Q: What does MACE-MPA-0 (machine-learned potential) give for hexagonal OsY (#194)?
A: The lowest zone-centre optic mode frequency (negative when imaginary) is 61.54 cm^-1.

Task: estimate the AM05 result for tetragonal Li2NaKS2 (#99).
Answer: computed minimum direct band gap 2.751 eV

Task: estimate the r2SCAN result for hexagonal CdBaBO3F (#174).
Answer: lowest zone-centre optic mode frequency (negative when imaginary) 81.55 cm^-1, mean high-frequency relative permittivity 2.988, direction-averaged n(0) 1.729 and double refraction (ne − no) -0.059

Task: estimate the DD-RSH-CAM result for monoclinic Gd2Si2O7 (#12) (under biaxial strain of -0.75% in the (100) plane).
Answer: computed bandgap 8.12 eV

Q: What does r2SCAN give for MgZn4S5 (I-4m2)?
A: The static dielectric constant ε0 is 8.1.

Task: estimate the MACE-MPA-0 (machine-learned potential) result for SrCaSn2O6 (Imm2) (remark: without LO-TO splitting).
Answer: highest Γ-point phonon frequency 702 cm^-1

Task: estimate the PBEsol result for LiKMoSe4 (I-4).
Answer: enthalpy of formation -0.59 eV per atom

Q: What does r2SCAN give for orthorhombic Al2Ru4NbTi (#25)?
A: The enthalpy of formation is -0.45 eV per atom.